First-principles data

Calculations on gaseous SiF4(py)⁻ (doublet, anion of: tetrafluoro(pyridine)silicon) with ωB97X-D3(BJ) yield a largest F–Si–N bond angle of 120 deg.